DFT results

Task: estimate the MACE-MPA-0 (machine-learned potential) result for TiTaN2 (P-6m2).
Answer: relative energy taking the Imm2 atomic ordering with 62% unlike-species pairs as zero 16.09 meV/atom